r2SCAN run on AuCsO2 [No. 63] finished: electronic contribution to the dielectric constant from r2SCAN = 3.36